Iron incorporated on the vanadium sublattice (site 1 of 4) in ZrTi₃V₈ in P3m1, trigonal (1 in 24) was studied in MACE-MPA-0 (machine-learned potential), where its energy of substitution equals -1.0 eV.
A (110)-oriented surface of Rh₂Sn in Pnma, orthorhombic (5.0 Å film) was studied in r2SCAN, where its surface energy equals 1.7 J/m².
FePtCu in Imm2, orthorhombic was studied in r2SCAN, where its net magnetic moment μ equals 1.2 μB per atom.
MgNi₆As₂P₂ in Amm2, orthorhombic was studied in r2SCAN, where its density of states within about 0.4 eV of the Fermi energy equals 0.523 states/eV per atom and its E_mix (ref. MgNi₆As₄ and MgNi₆P₄, both P-6m2) equals -6.258 meV atom⁻¹.
Se substituting for S (site 3 of 4) in TaNb2ReS8 in Imm2 (1 in 16) was studied in r2SCAN+D3(BJ) (remark: doubtful: the cells may differ in a second way, such as a distortion that only some of them made, so their differences needn't come from the stated change), where its density of states within about 0.4 eV of the Fermi energy equals 0.346 states/eV per atom.
A (11-20)-oriented surface of KRhF₆ in R-3, rhombohedral (3.7 Å film) was studied in PBEsol, where its surface energy equals 0.1 J/m².
Within r2SCAN+D3(BJ)-ATM, tin incorporated on the aluminum sublattice (next to 9 Al and 3 Zn) in Ag₃Zn₂Al₆ in R-3m, rhombohedral (1 in 24) is found to have a density of states within about 0.4 eV of the Fermi energy of 0.312 states/eV per atom.
Bismuth incorporated on the tellurium sublattice in AgGaSTe in I2₁2₁2₁, orthorhombic (1 in 8) was studied in LDA (remark: doubtful: it includes the strain energy of another functional's geometry), where its energy of substitution equals 1.2 eV.
Ruthenium incorporated on the niobium sublattice in fergusonite lutetium orthoniobate (12.5% Ru) was studied in PBEsol, where its total spin moment per cell equals 1 Bohr magnetons and its highest spin moment of any atom equals 0.502 Bohr magnetons.
Selenium incorporated on the tellurium sublattice (site 1 of 6) in ScBi₂SbTe₆ in Pm, monoclinic (1 in 24) was studied in r2SCAN+D3(BJ)-ATM (remark: doubtful: it includes the strain energy of another functional's geometry), where its energy of substitution equals -0.5 eV.
Aluminum incorporated on the zinc sublattice (site 1 of 3) in Mg₃Zn₃S₄Se₂ in Cm, monoclinic (11.1% Al) was studied in r2SCAN0 (remark: doubtful), where its total spin moment per cell equals 1 Bohr magnetons.
Cd₅ZnSe₆ in P1, triclinic was studied in rSCAN, where its computed maximum gap around the Fermi energy equals 1.088 eV and its computed ε(lowest unoccupied) − ε(highest occupied) equals 1.088 eV.
A (010)-oriented surface of Ba₅Ca in Amm2, orthorhombic (4.3 Å film) was studied in LDA, where its E_vac − E_F equals 1.1 eV.
Within LDA, Ti₃AlP in Cmcm, orthorhombic is found to have a density of states within about 0.4 eV of the Fermi energy of 0.872 states/eV per atom.
Within PBEsol, Ta₂V₂Si₄As₃P in I4mm, tetragonal is found to have an average volume per atom of 15 Å3/atom.
RbLi₂InCl₆ in R-3, rhombohedral was studied in vdW-DF-C09 (remark: doubtful), where its hole effective mass (harmonic mean over directions) equals 1.753 mₑ.
Within r2SCAN, the (100) surface of LaVO3 in Pnma (8.2 Å film) (remark: not the ground state) is found to have a computed band gap of 0.4 eV. As measured, bulk LaVO3 (perovskite, Pnma) has an optical gap of 1.0 eV (approximate value).
Within SCAN+rVV10, a neutral tantalum vacancy in PdTa₂Te₆ in C2/m, monoclinic (27-atom cell, from the pure elements) (remark: doubtful: it includes the strain energy of another functional's geometry) is found to have a ΔE_f of 2.9 eV.
A (110)-oriented surface of Ba₅Ag in P4/mmm, tetragonal (8.8 Å film) was studied in PBEsol, where its E_vac − E_F equals 2.4 eV.
Within HSE06, Pb₂Cd₆Se₄TeS₃ in Fmm2, orthorhombic is found to have an average volume per atom of 31 Å3/atom.
Within r2SCAN, a neutral zinc vacancy in Nb₂Rh₃Zn in P4/mmm, tetragonal (24-atom cell) is found to have an average outward displacement of the defect's nearest neighbors of -0.037 Å and a maximum host-atom displacement Δr_max of 0.117 Å.
Within r2SCAN, sulfur incorporated on the oxygen sublattice in FrNbOBr₄ in C2, monoclinic (1 in 5) (remark: doubtful) is found to have a lattice parameter a of 13.46 Å.
Within PBEsol, a neutral strontium vacancy (site 2 of 2) in Sr₃HfNb₂O₉ in P4/mmm, tetragonal (30-atom cell, from the pure elements) is found to have a ΔE_f of 2.6 eV.
The (110) surface of ScPt2Si in Cmcm (10.3 Å film) was studied in mBEEF (remark: doubtful: it includes the strain energy of another functional's geometry), where its surface energy equals 2.0 J/m².